Calculations on Cu16PoS7Se16Si8 (space group Pm) with r2SCANh yield a theoretical SOC-corrected band gap of 1.65 eV, a crystal density of 5.09 g cm⁻³ and an E_compound − E_competing phases of 37 meV per atom. With hybrid DFT (HSE06), we obtain for Ca18Ga18S27Se17Te (space group P3m1) a theoretical SOC-corrected band gap of 1.87 eV. With hybrid DFT (HSE06), we obtain for Al7InN8 (space group Cm) a theoretical SOC-corrected band gap of 4.52 eV. Calculations on MgN24Nb8Zn15 (space group P1) with r2SCANh yield a theoretical SOC-corrected band gap of 3.08 eV, a crystal density of 5.74 g cm⁻³ and an E_compound − E_competing phases of 4 meV per atom. Calculations on Ca16Ge15N32Ti (space group I-4) with r2SCANh yield a theoretical SOC-corrected band gap of 4.18 eV, a crystal density of 4.40 g cm⁻³ and an E_compound − E_competing phases of 18 meV per atom. With hybrid DFT (HSE06), we obtain for Li8Mg48O64Sc7Y (space group I4/mmm) a theoretical SOC-corrected band gap of 6.13 eV. With hybrid DFT (HSE06), we obtain for SSe35W18 (space group P3m1) a theoretical SOC-corrected band gap of 1.41 eV. With hybrid DFT (HSE06), we obtain for ScSb24As7S48 (space group Cm) a theoretical SOC-corrected band gap of 1.85 eV. With r2SCAN+U, we obtain for B16MgNi7O48Sn8 (space group R-3) a theoretical SOC-corrected band gap of 4.13 eV. With r2SCANh, we obtain for Ag3CuLa20S32 (space group I-4) a theoretical SOC-corrected band gap of 1.98 eV, a crystal density of 5.25 g cm⁻³ and an E_compound − E_competing phases of 43 meV per atom. Calculations on Mg16Sn8Ge8P31N (space group P1) with r2SCANh yield a theoretical SOC-corrected band gap of 2.04 eV, a crystal density of 3.27 g cm⁻³ and an E_compound − E_competing phases of 35 meV per atom. With r2SCANh, we obtain for Sr20Au7SbO32 (space group I-42m) a theoretical SOC-corrected band gap of 1.02 eV, a crystal density of 6.92 g cm⁻³ and an E_compound − E_competing phases of 75 meV per atom.